Simulation summary

Within DFT-HSE06, NdAlSi2 (P-3m1) is found to have a N(E) within ~0.2 eV of EF of 0.289 states/eV per atom, a spin polarization near the Fermi level of 4.92 % and a highest spin moment of any atom of 3.031 Bohr magnetons.